Computed values

* trigonal TaSnS3Se (space group #156), P_{S} (site 2 of 3), sublattice concentration 1/12: r2SCAN+D3(BJ) DOS within ~0.4 eV of EF 0.370 states/eV per atom
* trigonal NbSi4C5 (space group #156), neutral Li_{i}, calculated in a cell of 70 atoms: LDA DOS within ~0.4 eV of EF 0.212 states/eV per atom
* orthorhombic In4NAs3 (space group #38), neutral In_{As} (site 1 of 2), calculated in a cell of 32 atoms: HSE06 DOS within ~0.4 eV of EF 0.140 states/eV per atom
* Ta4W3Mo (space group Pmmm), Pb substituting for Ta (next to 4 Mo and 4 W), 1 in 16: r2SCAN+SOC DOS within ~0.4 eV of EF 0.720 states/eV per atom
* SrAuZnSi2 (space group I-4m2): HSE06 DOS within ~0.4 eV of EF 0.189 states/eV per atom
* rhombohedral Pt6Ga8Ge (space group #148), Fe_{Pt}, sublattice concentration 1/12: PBEsol DOS within ~0.4 eV of EF 0.260 states/eV per atom
* tetragonal Lu2SeS (space group #123): r2SCAN+D4+SOC DOS within ~0.4 eV of EF 0.402 states/eV per atom
* orthorhombic Ta4NbMo3 (space group #47): LDA DOS within ~0.4 eV of EF 0.935 states/eV per atom
* tetragonal MnRh5Se8 (space group #119), neutral H_{i}, calculated in a cell of 28 atoms: AM05 DOS within ~0.4 eV of EF 0.464 states/eV per atom, near-EF spin polarization 7.09 %, total spin moment ms of the cell 6.022 μ_B, maximum spin magnetic moment on a single atom 3.634 μ_B
* bcc tantalum, Y_{Ta}, Y doping level: 6.25%: PBEsol DOS within ~0.4 eV of EF 1.329 states/eV per atom
* orthorhombic La2CoO4 (space group Cmce), N substituting for O (6-fold site), 1 in 16: PBEsol DOS within ~0.4 eV of EF 0.300 states/eV per atom, near-EF spin polarization -59.75 %, maximum spin magnetic moment on a single atom 1.761 μ_B
* rhombohedral ScZr3Co8 (space group #160): r2SCAN DOS within ~0.4 eV of EF 1.203 states/eV per atom